At the r2SCAN level, HoCoGe₃ (Cmmm, #65) shows a plasma energy in r2SCAN of 3.78 eV, a resistivity at 300 K of a square wire 8 nm wide in r2SCAN of 57.2 μΩ cm, a phonon-limited resistivity at 77 K by Ziman's formula of 8.89 μΩ cm, a Drude lifetime of the electrons at 300 K in r2SCAN of 6.8 fs, a rise of the phonon-limited resistivity with temperature at 300 K in r2SCAN of 0.356 % per K and a ratio of the highest to the lowest resistivity by direction in r2SCAN of 1.72.